Calculated properties

We ran ωB97M(2) with measured sublimation enthalpies on the reaction Ru(CH2CHCHCH2)(CO)3(g) + 3/8 (CH3)3CNH2(g) → Ru(s) + 11/8 CH2CHCHCH2(g) + 3/8 CH3CCH(g) + 3/2 CO2(g) + 3/8 HCN(g) (remark: the same calculation in ωB97M-V missed its lab check) and found that its enthalpy of reaction at 298 K is 1.75 eV.

When the reaction WO2Cl2(g) + 2 H2(g) + 2/3 NH3(g) → W(s) + 1/3 N2(g) + 2 HCl(g) + 2 H2O(g) is calculated with ωB97M-V with measured sublimation enthalpies (remark: this method missed its lab check), the enthalpy of reaction at 298 K is 0.14 eV.

We ran ωB97M(2) with measured sublimation enthalpies on the reaction Ni(tmeda)Cl2(g) + 2/3 NH3(g) → Ni(s) + tmeda(g) + 1/3 N2(g) + 2 HCl(g) (tmeda: tetramethylethylenediamine) (remark: the same calculation in ωB97M-V missed its lab check) and found that its enthalpy of reaction at 298 K is 1.79 eV.

When the reaction Cu(hfac)(vtms)(g) + 7/2 N2O(g) → Cu(s) + vtms(g) + 5/4 CF4(g) + 7/4 CO2(g) + 2 CO(g) + 7/2 N2(g) + HF(g) (hfac: hexafluoroacetylacetonate, vtms: vinyltrimethylsilane, SiC5H12) is calculated with CCSD(T) with measured sublimation enthalpies, the enthalpy of reaction at 298 K is -10.55 eV.